Computed values

DFT (r2SCAN) predicts that rhombohedral CaIrGaAl (11-20) in R3m, No. 160 (4.3 Å thick) has a γ_surf of 1.2 J/m2.

DFT (r2SCAN) gives orthorhombic Sr2Cu2ScAlN2 in Imma, No. 74 a mean atomic volume of 19 Å3/atom.